Within r²SCAN with HSE06 band edges, Mg-site Zr in MgAl2O4 spinel is found to have a zero phonon line (hole capture at charge +1) of 5.35 eV, a relaxation energy (hole capture at charge +1) of 1.24 eV, a mean phonon energy (hole capture at charge +1) of 90 meV, a lower bound on the Huang Rhys factor (hole capture at charge +1) of 13.8, a classical barrier to nonradiative capture (hole capture at charge +1) of 3.40 eV and an emission width at 300 K (hole capture at charge +1) of 0.81 eV.

The reaction O-H* + O-Sn(NMe2)3* → (O)2Sn(NMe2)2* + HNMe2 (later ligand exchange; following O-H* + Sn(NMe2)4 → O-Sn(NMe2)3* + HNMe2; the grafted Sn is bonded to two O and one OH of the surface) on monoclinic HfO2(001) hydroxylated to 7.6 bridging OH/nm² (1.06 nm² cell) was studied in r²SCAN+rVV10, where its H-N distance at the transition state (a bond that the reaction forms) equals 1.50 Å, its O-H distance at the transition state (a bond that the reaction breaks) equals 1.10 Å, its Sn-N distance at the transition state (a bond that the reaction breaks) equals 2.17 Å and its lower bound on the transition state's imaginary frequency equals 547 cm-1.

Within r²SCAN with half a core hole, an O atom (neighbours In at 2.01 Å (which has 4 O), In at 2.11 Å (6 O), In at 2.13 Å (6 O)) in amorphous In-Ga-Zn-O (In:Ga:Zn = 2:1:1) (defect-free, quenched sample 7, 1 eV broadening, energy scale calibrated to ZnO's measured peak) (remark: such values missed their lab check; a learned potential made the glass) is found to have an onset of the O K-edge absorption (where the cross-section reaches 0.25 Mb) of 530.97 eV, a centroid of the O K-edge absorption (over 528 to 548 eV) of 538.66 eV, a peak energy of the O K-edge absorption (1st of 3 peaks) of 532.8 eV, a peak energy of the O K-edge absorption (2nd of 3 peaks) of 535.5 eV and a peak energy of the O K-edge absorption (3rd of 3 peaks) of 538.0 eV.

Zr-site Sn in monoclinic ZrO2 (net spin 1 μB at charge -1 and 0 μB at charge -2) was studied in DD-r²SCAN (remark: one charge is never the lowest (negative U); such values missed their lab check), where its relaxation energy (charge -1, from the geometry of charge -2) equals 1.19 eV, its Huang Rhys factor (charge -1, from the geometry of charge -2) equals 25, its effective phonon energy (charge -1, along the -1/-2 configuration coordinate) equals 43 meV, its relaxation energy (charge -2, from the geometry of charge -1) equals 1.07 eV, its Huang Rhys factor (charge -2, from the geometry of charge -1) equals 23 and its effective phonon energy (charge -2, along the -1/-2 configuration coordinate) equals 41 meV.

Within BEEF-vdW on rev-vdW-DF2 geometries, an ordered monolayer of the phosphonic acid C4H11O3P (R-PO(OH)2 → RPO3H* + ½ H2, R = butyl) on bare Al(111) (4.15 molecules per nm², 2 per cell) (remark: not checked against measurements) is found to have a work function of the uncoated surface of 4.27 eV.

Within r²SCAN ΔSCF, a Ga atom (neighbours O at 1.82, 1.86 and 1.90 Å; H at 1.58 Å; nearest metal Ga at 2.96 Å; 1.58 Å from the defect) at an O vacancy holding one H (charge +1; as H on metal; the missing O was bonded to 1 Ga and 2 Zn; nearest metals Ga at 1.7 Å, Zn at 2.0 Å, Zn at 2.1 Å, Ga at 3.0 Å and Zn at 3.4 Å) in amorphous gallium-zinc oxide (1:2 Ga:Zn) (remark: not checked against measurements; a learned potential made the glass; without the cell's charged background, about 0.2 eV higher per unit of positive charge) is found to have a core-level Ga 2p binding-energy shift (relative to its element's mean in the defect-free film) of 0.42 eV.

An In atom (bonded to 5 O; 3.51 Å from the defect) at interstitial H (charge -1; as H on metal; nearest metals In at 1.8 Å, In at 1.9 Å, In at 3.0 Å, In at 3.5 Å and Zn at 3.6 Å) in amorphous indium-zinc oxide (5:1 In:Zn) was studied in r²SCAN (remark: such values missed their lab check, which had only other elements; a learned potential made the glass; usually not the lowest form at this charge), where its quadrupole coupling C_Q of ¹¹⁵In equals 224 MHz and its field-gradient asymmetry η equals 0.17.

the TS of the ligand exchange WH3Cl2(g) + SiH4(g) → WH4Cl(g) + SiH3Cl(g) (doublet path) was studied in ωB97X-D3(BJ), where its W-Cl distance (breaking bond) equals 2.48 Å, its W-Cl Mayer bond order (breaking bond) equals 0.47, its Si-H distance (breaking bond) equals 2.17 Å, its Si-H Mayer bond order (breaking bond) equals 0.16, its W-H distance (forming bond) equals 1.73 Å and its W-H Mayer bond order (forming bond) equals 0.74.

The etch step (*Ge)SiH(OH)2 + H2O(g) → *GeH + SiH(OH)3(g) (H2O breaking the last Si-Ge back bond) on H-covered Ge(111) with one adatom bound to each topmost Ge (1.25 nm² cell) was studied in RPBE//r²SCAN+rVV10 (remark: not checked against measurements), where its adsorption energy before reaction (negative if bound) equals -0.14 eV, its reaction energy (from the separated reactants to the separated products) equals -0.92 eV, its reaction energy (from the separated reactants to the adsorbed products, before desorption) equals -0.78 eV and its desorption energy of the gaseous product equals -0.14 eV.

Within r²SCAN+rVV10, O-deficient orthorhombic Pca2_1 HfO2 with uncompensated vacancies on 3.12% of the O sites ((001) film at -2% biaxial strain, Hf32O62 cell, lowest unconstrained path found for polarization reversal in 32 formula units) (remark: not checked against measurements; a path that begins at a vacancy wasn't tried) is found to have a switching barrier of 33.8 meV per formula unit.

the reaction Ru(EtCp)(dmpd)(g) + 38/3 O3(g) → Ru(s) + 14 CO2(g) + 10 H2O(g) (dmpd: 2,4-dimethylpentadienyl) was studied in r²SCAN+rVV10//rev-vdW-DF2 (remark: this method missed its lab check, putting depositions too far uphill), where its electronic reaction energy equals -100.50 eV, its reaction free energy with each gas at 1 bar (200 °C) equals -106.93 eV, its reaction free energy with each gas at 1 bar (300 °C) equals -108.38 eV and its reaction free energy with each gas at 1 bar (400 °C) equals -109.80 eV.

B on Si's site next to S on O's site in α-quartz SiO2 [P3221] (charge +2, spin 1/2, about C1 symmetry, nucleus: O with 1 B at 1.33 Å and 1 Si at 1.65 Å, 2.96 Å from the atom with the most spin) was studied in HSE, where its principal ¹⁷O hyperfine value (smallest in size) equals -5.05 MHz, its principal ¹⁷O hyperfine value (middle in size) equals -5.18 MHz, its principal ¹⁷O hyperfine value (largest in size) equals -13.8 MHz and its core-polarization part of the isotropic ¹⁷O hyperfine coupling equals 2.05 MHz.

the intermediate that forms as the HF2⁻ ion splits the In–N bond of an aqueous InF2(H2O)-NHIn(OH)2(H2O) cluster used to model InN (3 further explicit waters, etchant at 1 mol/L, a path on which the metal first binds the new group; at this point: with the bond whole and a new group other than water on the metal) was studied in ωB97M-V/SMD//B3LYP-D4, where its In-N Wiberg bond order (bond to the leaving group) equals 0.42, its intrinsic atomic orbital charge on the central In equals 1.59 e and its intrinsic atomic orbital charge on the leaving N equals -1.01 e.

Within r²SCAN-D4/SMD//B3LYP-D4 with no outer waters, the aqueous conversion of [WF2(OH)3(H2O)]⁻ (octahedral, triplet) to [WOF2(OH)]⁻ (square planar, singlet) (balanced by liquid water) (remark: not checked against measurements) is found to have a standard Gibbs energy change at 25 °C of 21.4 kJ/mol.

Within r²SCAN on HSE06 geometries, Si on Al's site next to Zn on Al's site in wurtzite AlN [P63mc] (charge +1, spin 1/2, about C1 symmetry, nucleus: Al with 4 N at 1.86 to 1.92 Å, 1.9 Å from the atom with the most spin) is found to have a quadrupole coupling eQVzz/h of ²⁷Al of -4.15 MHz and a net spin on the atom (in its Voronoi cell) of -0.002 electrons.

substitutional In on an Hf site near the amorphous HfO2/amorphous InGaZn4O7 interface (0.6 Å into the amorphous HfO2 from interface 2, at a site bonded to 7 O) was studied in HISS (remark: one site in one model; involves a charge at which the stack's own anions bond to each other; not converged with the cell's size; the same calculation in HSE06 missed its lab check), where its effective correlation energy U (charge 0) equals -1.24 eV.

Within r²SCAN+rVV10//rev-vdW-DF2, the reaction Ti(N(CH3)2)4* → Ti(CH3NCH2)(N(CH3)2)3* + H* on Si-terminated C54-TiSi2(111) precovered with 3.9 N(CH3)2 per nm² (1.82 nm² cell) (remark: the same calculation in rev-vdW-DF2 missed its lab check on clean surfaces' barriers; the search may have missed a lower arrangement of the layer) is found to have an activation barrier from the adsorbed reactant of 1.67 eV and an energy of the transition state relative to the gas-phase reactant of 1.03 eV.

An O atom (bonded to 1 In and 3 Ga; 3.73 Å from the defect) at an O vacancy (charge 0; the missing O was bonded to 3 In and 1 Ga; nearest metals Ga at 1.8 Å, In at 2.0 Å, In at 2.0 Å, In at 2.8 Å and In at 3.6 Å) in amorphous indium-gallium oxide (1:2 In:Ga) was studied in LAK on r²SCAN geometries (remark: such values missed their lab check; a learned potential made the glass), where its quadrupole coupling C_Q of ¹⁷O equals -2.08 MHz.

A vacancy of O next to a vacancy of O in HfZrO4 [Pc] (on the O site with 2 Hf + 2 Zr neighbours at a mean 2.19 Å and the O site with 2 Hf + 2 Zr neighbours at a mean 2.19 Å, net spin 0 μB at charge 0 and 1 μB at charge -1, in a metastable form at charge 0) was studied in r²SCAN (remark: one charge is never the lowest (negative U); such values missed their lab check), where its relaxation energy (charge 0, from the geometry of charge -1) equals 0.66 eV, its Huang Rhys factor (charge 0, from the geometry of charge -1) equals 16, its effective phonon energy (charge 0, along the 0/-1 configuration coordinate) equals 30 meV and its effective phonon energy (charge -1, along the 0/-1 configuration coordinate) equals 28 meV.

Diffusion of interstitial B in Ti2AlN [P63/mmc] (in the fastest direction, within the (001) plane) was studied in RPBE + harmonic transition-state theory on rescaled r²SCAN geometries and vibrations (remark: not checked against measurements), where its log10 of the diffusivity in m²/s (100 °C) equals -19.4, its log10 of the diffusivity in m²/s (400 °C) equals -13.7, its log10 of the diffusivity in m²/s (800 °C) equals -11.1, its activation energy of diffusion (Arrhenius slope at 400 °C) equals 0.95 eV and its log10 of the diffusion prefactor D0 in m²/s (400 °C) equals -6.6.

An O atom (bonded to 1 In, 1 Ga and 2 Zn; 3.34 Å from the defect) at an O vacancy (charge +2; the missing O was bonded to 2 In and 1 Ga; nearest metals Ga at 2.0 Å, In at 2.2 Å, In at 2.5 Å, Ga at 3.3 Å and Zn at 3.6 Å) in amorphous In-Ga-Zn oxide (In:Ga:Zn = 2:1:2) was studied in LAK on r²SCAN geometries (remark: such values missed their lab check; a learned potential made the glass; includes a lasting rearrangement of the glass), where its quadrupole coupling C_Q of ¹⁷O equals 2.35 MHz.

Interstitial Cl in NbC [Fm-3m] (another low site, Cl takes a site of C and pushes that atom out, Cl next to 6 Nb and 7 C, host C displaced off the lattice sites, 0.12 Å from the nearest ideal C site) was studied in r²SCAN, where its Bader charge of Cl equals -0.81 e and its Bader volume of Cl equals 15.0 Å³.

Bi on Sr's site in cubic SrTiO3 [Pm-3m] (in the growth that favours it most, with chemical potentials relative to the elements of 0 eV for Bi and -4.97 eV for Sr) was studied in r²SCAN with HSE06 band edges + a hydrogenic model with r²SCAN's band mass (remark: not checked against measurements), where its formation energy with Fermi level at valence band top (charge 0) equals 1.04 eV.

An O atom (bonded to 3 Ga; 2.71 Å from the defect) at interstitial H (charge -1; as H on metal; nearest metals Ga at 1.7 Å, Ga at 1.8 Å, Ga at 2.7 Å, Ga at 2.9 Å and Zn at 3.2 Å) in amorphous In-Ga-Zn-O (In:Ga:Zn = 1:4:1) was studied in HSE06 on r²SCAN geometries (remark: such values missed their lab check; a learned potential made the glass; usually not the lowest form at this charge), where its quadrupole coupling C_Q of ¹⁷O equals 5.91 MHz.

Ti-site Ca in tetragonal perovskite BaTiO3 was studied in r²SCAN (remark: the perfect host is probably unstable at 0 K), where its Bader charge of the Ca atom (defect charge 0) equals 1.55 e and its Bader charge of the Ca atom (defect charge -2) equals 1.52 e.

Within rev-vdW-DF2, the reaction Ni(CH2CHCH2)2(g) + 4 SiH2I2(g) → NiSi2(s) + 2 SiI4(g) + 2 CH3CHCH2(g) + 3 H2(g) (remark: this method missed its lab check, putting depositions too far uphill) is found to have an electronic reaction energy of -3.07 eV, a reaction free energy with each gas at 1 bar (200 °C) of -3.85 eV, a reaction free energy with each gas at 1 bar (300 °C) of -4.03 eV and a reaction free energy with each gas at 1 bar (400 °C) of -4.21 eV.

the reaction Si2Cl6* → 2 SiCl3* on Ni/Si-terminated NiSi(111) precovered with 1.9 acac per nm² (1.54 nm² cell, acac: acetylacetonate) was studied in RPBE//rev-vdW-DF2 (remark: DFT didn't follow the whole path; further bonds break past the saddle; the reactant is unbound in this method, so this means little), where its activation barrier from the adsorbed reactant equals 2.77 eV.

a near-interface As dangling bond in Al2O3/In0.5Ga0.5As(110) with two As-Ga back bonds and one As-In back bond (1.1 Å into the In0.5Ga0.5As from interface 2, the lower (110) face of In0.5Ga0.5As against Al2O3, total charge 0, reaction: As-H → bare As + H in a nearby bond) was studied in HSE (remark: one path at one site in one model; the bonds that change differ from those named; the products have a lower arrangement; not checked against measurements), where its reverse barrier equals 0.46 eV and its reaction energy (final less initial state) equals 0.46 eV.

Within G0W0@ωB97X-D3(BJ)//ωB97X-D3(BJ), gaseous Si(NCO)4 (name: tetrakis(isocyanato)silane) is found to have a binding energy of occupied level 1 (counted from the highest, with levels of like energy grouped) of 11.6 eV, a binding energy of occupied level 2 (counted from the highest, with levels of like energy grouped) of 12.6 eV, a binding energy of occupied level 3 (counted from the highest, with levels of like energy grouped) of 12.8 eV, a binding energy of occupied level 4 (counted from the highest, with levels of like energy grouped) of 16.6 eV, a binding energy of occupied level 5 (counted from the highest, with levels of like energy grouped) of 16.8 eV and a binding energy of occupied level 6 (counted from the highest, with levels of like energy grouped) of 17.9 eV.

Within r²SCAN, cleavage through a sheet of Ni on Cu sites in the (100) plane of Cu [Fm-3m] (3.92 Ni per nm² or 1 per 4 primitive cells of the plane, neutral cell, cut between atomic planes 1.79 Å apart, with Ni on the relaxed surface after cleaving) is found to have a Bader charge of Ni of -0.09 e, a shortest Ni-Cu distance of 2.44 Å and a height of Ni above the outermost host atom of -0.07 Å.

Within r²SCAN+rVV10 on rev-vdW-DF2 geometries, an ordered monolayer of the phosphonic acid C10H6F17O3P (R-PO(OH)2 → RPO3* + H2, R = 1H,1H,2H,2H-perfluorodecyl) on clean platinum (111) surface (2.5 molecules per nm², 1 per cell) (remark: not checked against measurements) is found to have a reaction energy per molecule (from the uncoated surface and the gas, negative if favourable) of -0.76 eV and a work function of the uncoated surface of 5.84 eV.

gaseous NbF2Cl3 (name: trichlorodifluoroniobium) was studied in binary-encounter-Bethe (BEB) theory on G0W0 levels//ωB97X-D3(BJ) (remark: not checked against measurements), where its electron-impact ionization rate coefficient (Maxwellian electrons, kT = 2 eV) equals 1.6e-16 m³/s, its electron-impact ionization rate coefficient (Maxwellian electrons, kT = 3 eV) equals 1.9e-15 m³/s, its electron-impact ionization rate coefficient (Maxwellian electrons, kT = 5 eV) equals 1.6e-14 m³/s and its electron-impact ionization rate coefficient (Maxwellian electrons, kT = 10 eV) equals 9.5e-14 m³/s.